Calculations on orthorhombic Ti$_{3}$Sm$_{2}$BaO$_{10}$ [Cmcm] with DFT-HSE06 (remark: 4f levels left out) yield a calculated band gap of 3.54 eV. Calculations on triclinic In$_{5}$Zn$_{3}$ [P$\bar{1}$] with DFT-r2SCAN yield a plasma frequency of 5.16 eV, a rms Fermi velocity of 8.06 ×10⁵ m/s, a resistivity times mean free path of 16.1 ×10⁻¹⁶ Ω m², a lowest plasma frequency of 4.78 eV, a highest plasma frequency of 5.57 eV and a resistivity times mean free path along best axis of 14.1 ×10⁻¹⁶ Ω m². Calculations on rhombohedral MnK$_{6}$F$_{12}$ [R$\bar{3}$] with r2SCAN+U yield a volume of 18.4 Å³ per atom. With DFT-r2SCAN, we obtain for tetragonal SnAlZr$_{10}$Sb$_{4}$ [I422] a permittivity at 633 nm (ε1) of 0.84 and a permittivity at 633 nm (ε2) of 16. With r2SCAN+U, we obtain for rhombohedral V$_{4}$Cu$_{3}$CaO$_{12}$ [R$\bar{3}$] a magnetic moment of 0.05 μB per atom. With r2SCAN+rVV10 shifted to the HSE06 gap, we obtain for orthorhombic Cs$_{5}$AsSe$_{4}$F$_{2}$ [Amm2] a refractive index at 589 nm (along a) of 1.95, a refractive index at 589 nm (along b) of 1.92 and a refractive index at 589 nm (along c) of 1.94. Calculations on orthorhombic MnYSi$_{2}$ [Cmcm] with DFT-r2SCAN yield a shear modulus of 79.1 GPa, a Young's modulus of 195 GPa, a Poisson ratio of 0.23, a density of 4.94 g/cm³, a hydrostatic bulk modulus of 120 GPa and a universal anisotropy index of 0.36. With DFT-r2SCAN, we obtain for CuInGa [P4/nmm] a nearest neighbours (Cu–Ga) of 2.52 Å and a nearest neighbours (Cu–In) of 2.72 Å.